{"formula": "NbTeF2", "sg": "No. 123", "case": "(001) biaxial strain, ε∥ = +3.6%, ε⊥ = 0", "xc": "DFT-LDA", "D(E) averaged from about 0.2 eV below to about 0.2 eV above EF [states/eV per atom]": 0.594, "Fermi-surface average of vF [10⁵ m/s]": 4.466, "energy relative to the unstrained structure [meV atom⁻¹]": 39.06, "direction-averaged in-plane stress σip (positive for tension) [GPa]": 7.664}
{"formula": "B1 silver fluoride", "case": "(110) biaxial strain, ε = -0.5%", "xc": "DFT (PBEsol)", "remark": "doubtful", "D(E) averaged from about 0.2 eV below to about 0.2 eV above EF [states/eV per atom]": 0.218}
{"formula": "HfCd2", "sg": "Fd-3m", "xc": "r2SCAN meta-GGA", "D(E) averaged from about 0.2 eV below to about 0.2 eV above EF [states/eV per atom]": 1.114, "GH [GPa]": 51.72, "polycrystalline Young's modulus (Hill) [GPa]": 132.9, "elastic modulus C11 [GPa]": 169.0, "elastic modulus C12 [GPa]": 69.97, "elastic modulus C44 [GPa]": 53.26}
{"formula": "Hf2Ti2C3N", "sg": "No. 160", "case": "at p = 12 GPa", "xc": "DFT (PBE)", "D(E) averaged from about 0.2 eV below to about 0.2 eV above EF [states/eV per atom]": 0.179}
{"formula": "AgCo2Sn", "sg": "No. 216", "xc": "DFT (PBE)", "D(E) averaged from about 0.2 eV below to about 0.2 eV above EF [states/eV per atom]": 1.375, "Fermi-surface average of vF [10⁵ m/s]": 2.125, "spin polarization P close to the Fermi level [%]": -72.60, "maximum local spin moment [Bohr magnetons]": 1.623}
{"formula": "TaNbS5", "sg": "Amm2", "case": "at 1.5 GPa", "xc": "PW91", "D(E) averaged from about 0.2 eV below to about 0.2 eV above EF [states/eV per atom]": 0.570}
{"formula": "D019 Ti3Sn", "sg": "P63/mmc", "xc": "PW91", "D(E) averaged from about 0.2 eV below to about 0.2 eV above EF [states/eV per atom]": 1.034}
{"formula": "AgAuCuIn", "sg": "P3m1", "xc": "DFT (PBE)", "D(E) averaged from about 0.2 eV below to about 0.2 eV above EF [states/eV per atom]": 0.230}